formula & space group & system & theory & remark & result \\
\hline
Co$_{2}$Te$_{2}$ClBr & Pmm2, no. 25 & isolated sheet, 1L & r2SCAN+rVV10 & - & formation energy from the elements -0.4 eV per atom \\
NaBaGaF$_{6}$ & P312, no. 149 & sodium-site cadmium (CdNa), 1 out of 6 & r2SCAN+rVV10 & - & M$_{tot}$ per cell 1 Bohr magnetons; largest on-site spin moment 0.269 Bohr magnetons \\
Sc$_{6}$AsS$_{5}$ & C2/m, no. 12 & - & PET-MAD-S 1.6 (machine-learned potential) & - & formation energy from the elements -2.1 eV per atom \\
Sc2CoRuC4 & P-4m2 & - & DFT-PBEsol & - & cell volume per atom 11 Å³/atom \\
Zr$_{2}$V$_{3}$Cr & R-3m, no. 166 & - & rVV10 & - & density of states N(E) averaged over approximately E$_{F}$ ± 0.4 eV 1.398 states/eV per atom \\
(111) AuCu3-type UIr$_{3}$ surface & - & 4.6 Å slab & PET-MAD-S 1.6 (machine-learned potential) & - & surface energy per unit area 2.0 J m⁻² \\
Ba$_{2}$Zn$_{6}$In & P-3m1, no. 164 & - & DFT-PBEsol & - & incompressibility 46 GPa \\
FeCo3Ni2 & P3m1 & (11-20) surface, 3.7 Å film & DFT-PBEsol & - & work function Φ 4.5 eV \\
(110) WRh surface & P4/mmm, no. 123 & 7.7 Å slab & WC & doubtful: it includes the strain energy of another functional's geometry & surface energy per unit area 3.5 J m⁻² \\
(100) YFe$_{4}$Si$_{2}$ surface & P4$_{2}$/mnm, no. 136 & 7.0 Å slab & DFT-r2SCAN & - & calculated E$_{gap}$ 0.0 eV \\
MoMn2Ga & Fm-3m & (110) surface, 4.1 Å film & DFT-r2SCAN & doubtful & avg. NN distance r$_{NN}$ 2.615 Å; height difference between the highest and lowest nuclei in the film 2.534 Å; smallest interatomic separation 2.582 Å \\
(010) Pb$_{3}$SeTe$_{2}$ surface & C2/c, no. 15 & 13.4 Å slab & DFT-PBEsol & - & calculated min. direct gap 0.856 eV \\
Fr$_{2}$ScAgCl$_{6}$ & Fm-3m, no. 225 & - & PET-MAD-S 1.6+D3(BJ) (machine-learned potential) & - & incompressibility 31 GPa \\
Sn2Ge3Se2Te3 & R3m & (11-20) surface, 8.3 Å film & DFT-HSE06 & - & calculated E$_{gap}$ 1.1 eV \\
SnHg$_{3}$S$_{4}$ & I-42m, no. 121 & - & DFT-PBEsol & - & electron effective mass m* 0.29 m_e \\
Rh$_{3}$GeBi$_{2}$ & Cmc2$_{1}$, no. 36 & - & MACE-MPA-0 (machine-learned potential) & - & min. optical phonon freq. at Γ (imag. as negative) 51.82 cm-1 \\
(100) Cu$_{3}$Ge surface & I4/mmm, no. 139 & 14.7 Å slab & DFT (LDA) & doubtful: it includes the strain energy of another functional's geometry & surface energy per unit area 1.6 J m⁻² \\
(010) Sr$_{3}$As$_{2}$ surface & Immm, no. 71 & 11.9 Å slab & DFT-r2SCAN & - & calculated min. direct gap 0.486 eV \\
ordered In$_{0.5}$Al$_{0.5}$P & Aem2, no. 39 & indium-site cadmium (CdIn) (site 1 of 2), 1 out of 8 & optB88-vdW & doubtful: it includes the strain energy of another functional's geometry & ΔE$_{sub}$ 1.0 eV \\
Ca$_{4}$Ag$_{2}$InGa & R-3m, no. 166 & - & DFT-PBEsol & - & incompressibility 42 GPa \\
TaMo$_{3}$Se$_{6}$Te$_{2}$ & P3m1, no. 156 & selenium-site bismuth (BiSe) (site 1 of 6), 1 out of 18 & HSEsol & doubtful: the run may have ended in a false, metastable or unconverged electronic or spin state & M$_{tot}$ per cell 0.922 Bohr magnetons; largest on-site spin moment 0.128 Bohr magnetons \\
Sn$_{5}$BiSb$_{4}$ & I4/mmm, no. 139 & - & PET-OMat-S (machine-learned potential) & - & cell volume per atom 30 Å³/atom \\
ZrTi$_{2}$Pt$_{2}$NiGe$_{3}$ & Cm, no. 8 & - & DFT-PBEsol & - & electron effective mass m* 1.17 m_e \\
LiBeN & P2$_{1}$/c, no. 14 & - & DFT-r2SCAN & - & formation energy from the elements -1.0 eV per atom \\
ZnGa$_{4}$GeN$_{6}$ & Cm, no. 8 & gallium-site tin (SnGa) (site 1 of 2), 1 out of 12 & DFT-r2SCAN & - & a-axis lattice constant 5.569 Å; cell length b 9.653 Å; c 5.226 Å; average bond length at the dopant site (4 nearest neighbors) 2.113 Å; per-atom volume change ΔV/V$_{0}$ 2.743 % \\
NbVMo$_{2}$B$_{4}$ & Amm2, no. 38 & - & MACE-MPA-0 (machine-learned potential) & without LO-TO splitting & highest-frequency Γ mode without LO–TO splitting 729 cm-1 \\
(010) Ba$_{2}$InPbP surface & P2$_{1}$/m, no. 11 & 4.7 Å slab & DFT-HSE06 & - & calculated min. direct gap 0.658 eV \\
(100) YPtAu$_{2}$ surface & I4/mmm, no. 139 & 8.1 Å slab & DFT-r2SCAN & - & work function Φ 4.4 eV \\
GaAlSeS & P3m1, no. 156 & neutral sulfur self-interstitial (S$_\text{i}$), 36-atom cell, chemical potentials of the pure elements & MACE-MPA-0+D3(BJ) (machine-learned potential) & - & formation energy 1.2 eV \\
BiAlTe$_{3}$ & P2$_{1}$/m, no. 11 & - & MS0 & - & calculated min. direct gap 0.312 eV \\
KTlSe2 & I4/mcm & (100) surface, 12.0 Å film & r2SCAN+D3(BJ)-ATM & - & electron affinity 4.3 eV \\
(11-20) Sc$_{4}$InGeC$_{2}$ surface & P-6m2, no. 187 & 8.2 Å slab & HSE12+SOC & - & calculated E$_{gap}$ 0.0 eV \\